DFT results

| Crystal | Case | Method | Largest angle subtended at Mo by C and N [°] |
|---|---|---|---|
| gaseous Mo(CO)4(py) | name: tetracarbonyl(pyridine)molybdenum | ωB97X-D3(BJ) | 170 |